Simulation summary

At the r2SCAN+rVV10 level, the reaction [C4H9O3P]H* + MoCl5 → [C4H9O3P]MoCl4* + HCl at a full inhibitor layer of butylphosphonic acid (bound by BuPO3H2 + OH* → PC4H10O3* + H2O; 3.4 per nm²) on OH-terminated amorphous TiO<sub>2</sub> (4.1 OH nm⁻²) (A = 1.46 nm² per cell) (remark: not checked against measurements; one patch of a glass that a learned potential made) shows a ΔE<sub>rxn</sub> (separated reactants → separated products) of 0.32 eV.
At the B2GP-PLYP-D3(BJ)//ωB97X-D3(BJ) level, the gas-phase dissociative ionization e⁻ + Mo(allyl)(CO)2 → Mo(allyl)(CO)⁺ + CO + 2 e⁻ (remark: not checked against measurements; a ground state's spin is unsure) shows an E<sub>th</sub> (thermochemical, 0 K) of 8.59 eV.
According to ωB97M-V//ωB97X-D3(BJ), gaseous CuO (name: copper monoxide) has an adiabatic ionization potential of 9.28 eV.
According to r2SCAN+rVV10, a freestanding ZrO<sub>2</sub> membrane with (100) faces and 6 cation layers, derived from the monoclinic P21/c polymorph (2-by-1 cell, both faces clean) (remark: not checked against measurements) has an interlayer spacing between cation layers 1 and 2 (numbered from the surface, averaged over both faces) of 2.215 Å, an interlayer spacing between cation layers 2 and 3 (numbered from the surface, averaged over both faces) of 2.809 Å and an interlayer spacing between cation layers 3 and 4 (numbered from the surface, averaged over both faces) of 2.257 Å.
At the PBE0-D3(BJ)//ωB97X-D3(BJ) level, gaseous Mo(CO)5(PMe3) (name: pentacarbonyl(trimethylphosphine)molybdenum) (remark: not checked against measurements) shows a vertical ionization energy of 7.75 eV and an adiabatic ionization potential of 7.47 eV.
At the PBE0-D3(BJ) level, the gas-phase reaction Cu(nacnac)(CO) → Cu(nacnac) + CO (nacnac: N,N'-dimethyl-2,4-pentanediiminato) shows a reactant Cu-C distance to the leaving group of 1.768 Å, a Wiberg-Mayer bond order to the leaving group (total) of 0.74, a relaxed force constant of the cleaved bond, before cleavage of 272 N/m, a net Bader charge on the leaving group in the reactant of -0.17 e and a D<sub>e</sub> to unrelaxed fragments of 181 kJ mol⁻¹.
According to optB88-vdW//rev-vdW-DF2, the reaction AlH(CH3)Cl* → Al(CH3)Cl* + H* on Al/Co-terminated CoAl(110) (remark: the same calculation in rev-vdW-DF2 missed its lab check) has an activation energy from the adsorbed reactant of 0.05 eV and an apparent activation barrier, referenced to the gas-phase reactant of -2.60 eV.
At the HSE06 + Boltzmann transport with a constant mean free path level, monoclinic CoGe in C2/m (r2SCAN structure, axes b < c < a) (remark: the same calculation in r2SCAN missed its lab check; so anisotropic that a polycrystal's value can lie far from the mean) shows a n<sub>H</sub>(295 K) from the magnitude of the mean Hall coefficient of 23.1 ×10²² cm⁻³ and a Hall mobility per nm of mean free path at 295 K of 0.221 cm²/(V s).
According to r2SCAN, Si at the coincidence interface of Ru(0001) with Si-terminated 3C-SiC(111) (1 solute per 0.76 nm², 4:3 surface unit cell match, twist angle 30°, SiC strain 1.4% and 1.4%) (remark: not checked against measurements; an idealized interface, with no sites tried inside the SiC) has a solute segregation energy to the free Ru fracture surface relative to a substitutional site in bulk Ru (negative if bound) of -1.14 eV.
At the r2SCAN level, hexagonal Ru in P6<sub>3</sub>/mmc (remark: not checked against measurements) shows a ballistic conductance per cross-sectional area of the bulk crystal for [0001] transport at 300 K of 1.68 ×10¹⁵ S/m².
At the RPBE//rev-vdW-DF2 level, H atom transfer from adsorbed CH<sub>3</sub>CH(CH<sub>3</sub>)CH<sub>3</sub> to the Al-terminated RuAl(100) surface, leaving CH<sub>3</sub>C(CH<sub>3</sub>)CH<sub>3</sub>* (remark: not checked against measurements) shows an energy of reaction with all species adsorbed separately of 0.42 eV.
At the HSE06 on r2SCAN geometries level, an In atom (bonded to 5 O; 3.74 Å from the defect) at an O vacancy holding two H (charge +2; as one H on metal and a hydroxyl; the missing O was bonded to 2 In and 1 Ga; nearest metals In at 2.1 Å, In at 2.4 Å, Ga at 2.4 Å, Ga at 3.2 Å and Zn at 3.5 Å) in a-InGaZnO (In:Ga:Zn = 3:1:2) (remark: such values missed their lab check, which had only other elements; a learned potential made the glass) shows a QCC C_Q for In-115 of -390 MHz.
According to r2SCAN, an H atom (neighbours Zn at 1.76 Å (which has 3 O), Zn at 1.80 Å (4 O); nearest O at 2.22 and 2.30 Å) with the most spin in its sphere at interstitial H (charge 0; as H on metal; nearest metals Zn at 1.8 Å, Zn at 1.8 Å, Ga at 2.4 Å, Ga at 2.7 Å and Zn at 3.0 Å) in a-InGaZnO (In:Ga:Zn = 1:3:6) (remark: a learned potential made the glass; the structure isn't a minimum in HSE06; this form is never the stable one in HSE06) has an isotropic ¹H HFCC of 832 MHz, a ¹H hyperfine coupling tensor principal component (smallest in magnitude) of 831 MHz, a ¹H hyperfine coupling tensor principal component (intermediate in magnitude) of 832 MHz and a strongest principal hyperfine coupling to the hydrogen-1 nucleus of 834 MHz.
At the RPBE//r2SCAN+rVV10 level, a single-layer MoS<sub>2</sub> sheet with 5.7 sulfur atoms removed per square nanometer and 2 O put in place of each (surface area of 1.40 nm² per cell) (remark: a rebuilt layer, which a real surface needn't reach) shows a shift of the vacuum level from the unmodified surface, relative to the potential deep in the slab of 1.68 eV.
According to r2SCAN+rVV10, a surface Al atom (bonded to F and 4 O, and to N of the adsorbate; 1.7 Å below the adsorbate-free surface's top heavy atom) beside intact adsorbed N2H4 on amorphous Al<sub>2</sub>O<sub>3</sub> bearing 7.2 fluorine atoms per square nanometer (surface coverage 0.90 nm⁻²) (remark: one small patch, and a learned potential made the glass; the surface is metastable, as it has a lower form) has an internuclear distance of the aluminum-fluorine bond of 1.84 Å, a min. Al-O bond distance of 1.84 Å, a max. Al-O bond distance of 2.10 Å and an Al–N bond length to the adsorbate of 2.02 Å.
According to r2SCAN ΔSCF, an As vacancy in B3 AlAs (charge -1, atom: As with 4 Al at 2.44 to 2.48 Å, 4.0 Å from the defect) (remark: such values missed their lab check) has an As 3d core-level binding energy shift from the defect-free crystal of -0.44 eV, an initial-state component of the arsenic 3d XPS chemical shift, referenced to the defect-free host of -0.38 eV and a final-state term of the As 3d CLS (referenced to the defect-free bulk) of -0.06 eV.